| Crystal | Symmetry | Case | Functional | Remark | Result |
|---|---|---|---|---|---|
| CdCu2SiTeSe3 | Cm | bands: hse06, direction: fastest, kelvin: 300, field: 100, length: 50, height: 0.09 | ensemble Monte Carlo (on r²SCAN's valleys corrected by HSE06, with an input set by hand) | with an input chosen by hand | MC-simulated electron mobility μn along the applied field 1300 cm2/V·s |
| Mg4CsP3 | P4/mmm | bands: hse06, direction: fastest, kelvin: 300, field: 100, length: 50, height: 0.6 | ensemble Monte Carlo (on r²SCAN's valleys corrected by HSE06, with an input set by hand) | with an input chosen by hand | MC-simulated electron mobility μn along the applied field 110 cm2/V·s |
| CdGeP2 chalcopyrite | - | bands: hse06, direction: fastest, kelvin: 300, field: 100, length: 50, height: 0.08 | ensemble Monte Carlo (on r²SCAN's valleys corrected by HSE06, with an input set by hand) | with an input chosen by hand | MC-simulated electron mobility μn along the applied field 1600 cm2/V·s |
| Ga2TeS2 | I41md | bands: hse06, direction: fastest, kelvin: 300, field: 100, length: 50, height: 0.5 | ensemble Monte Carlo (on r²SCAN's valleys corrected by HSE06, with an input set by hand) | with an input chosen by hand | MC-simulated electron mobility μn along the applied field 85 cm2/V·s |
| TaCu2KS4 | Ama2 | - | ensemble Monte Carlo (on r²SCAN's valleys corrected by HSE06) | with couplings borrowed from higher states | MC-simulated electron mobility μn along the applied field 8 cm2/V·s; ensemble-averaged electron energy at a field strength of 100 kV/cm 0.051 eV; mean electron velocity over the first 50 nm of travel (E = 100 kV/cm) 0.08 10⁷ cm/s; electron vd (100 kV/cm) 0.08 10⁷ cm/s |
| CdMgSi2P4 | I-4 | bands: hse06, direction: fastest, kelvin: 300, field: 100, length: 50, height: 0.19 | ensemble Monte Carlo (on r²SCAN's valleys corrected by HSE06, with an input set by hand) | with an input chosen by hand | MC-simulated electron mobility μn along the applied field 530 cm2/V·s |
| ZrCuKSe3 | Cmcm | - | ensemble Monte Carlo (on r²SCAN's valleys corrected by HSE06) | with imaginary phonons left out, with couplings borrowed from higher states | MC-simulated electron mobility μn along the applied field 42 cm2/V·s; ensemble-averaged electron energy at a field strength of 100 kV/cm 0.051 eV; mean electron velocity over the first 50 nm of travel (E = 100 kV/cm) 0.40 10⁷ cm/s; electron vd (100 kV/cm) 0.41 10⁷ cm/s |
| ZnSiAsP | I212121 | bands: r2scan, direction: fastest, kelvin: 300, field: 100, length: 50 | Monte Carlo on r²SCAN's valleys | - | MC-simulated electron mobility μn along the applied field 670 cm2/V·s |